Formula  Space group  System  Functional  Remark  Result
Cr1 Nb1 S4  P-6m2  Co_Cr defect, sublattice concentration 1/4  rVV10  doubtful: the cells may be in different spin or electronic states, so their differences needn't come from the stated change  density of electronic states g(E) within roughly 0.4 eV on either side of the Fermi level 0.616 states/eV per atom; near-EF spin polarization 17.40 %; net magnetic moment of the simulation cell (spin only) 3.363 μ_B; largest atomic spin magnetic moment 1.087 μ_B
TaSiC2  P3m1  V substituting for Ta (site 2 of 2), 12.5% V  DFT (PBE)  -  density of electronic states g(E) within roughly 0.4 eV on either side of the Fermi level 0.264 states/eV per atom
Hg2AsI  R3m  -  DFT (PBEsol)  -  density of electronic states g(E) within roughly 0.4 eV on either side of the Fermi level 0.111 states/eV per atom
Mg1 Sn1 Te4 Ti1  -  V_Ti[0] defect in a sheet, simulation box of 28 atoms  WC  -  density of electronic states g(E) within roughly 0.4 eV on either side of the Fermi level 0.425 states/eV per atom